formula  system  method  remark  result
free sheet of graphene  one impact of a neutral 50 eV Ar atom, incident along the normal, on a line that passes 1.10 Å from C at the top and 1.11 Å from C at the top, slab at 0 K  RPBE on r2SCAN geometries  not checked against measurements; a longer run might end differently; one trajectory, not a mean  energy of the relaxed post-impact slab and all outgoing species at rest, relative to the initial slab plus the isolated projectile 7.69 eV
bare Si(100) p(2x2) slab with tilted dimers  one impact of a neutral 5 eV Cl atom, incident along the normal, on a line that passes 1.79 Å from Si at the top and 0.84 Å from Si 1.4 Å below the top, slab at 0 K  RPBE on r2SCAN geometries  not checked against measurements; one trajectory, not a mean  net reaction energy of the Cl impact, relaxed slab with Cl and all ejecta at rest, against the untouched slab and free projectile -2.78 eV
bare Mo(110)  one impact of a neutral 5 eV F atom, incident along the normal, on a line that passes 0.87 Å from Mo at the top and 0.84 Å from Mo 2.1 Å below the top, slab at 0 K  r²SCAN  not checked against measurements; one trajectory, not a mean  net reaction energy of the F impact, relaxed slab with F and all ejecta at rest, against the untouched slab and free projectile -4.95 eV
uncovered Cu(110) substrate  one impact of a neutral 25 eV Ar atom, incident along the normal, on a line that passes 1.25 Å from Cu at the top and 1.01 Å from Cu 1.1 Å below the top, slab at 0 K  PBEsol on r2SCAN geometries  not checked against measurements; one trajectory, not a mean  energy of the relaxed post-impact slab and all outgoing species at rest, relative to the initial slab plus the isolated projectile 0.95 eV